SevenNet-l3i5 (machine-learned potential) predicts that MnAlPb in No. 129 has an elastic constant C44 of 23.01 GPa, a Poisson's ratio (Hill average) of 0.173, a longitudinal speed of sound in a polycrystal of 3.029 km/s, a transverse speed of sound in a polycrystal of 1.905 km/s and an elastic Debye temperature of 236.5 K.
GGA-PBEsol gives CaPt<sub>5</sub> in No. 191 (biaxially strained by -2% in the (11-20) plane) a strain normal to the (11-20) plane of 2.155 %.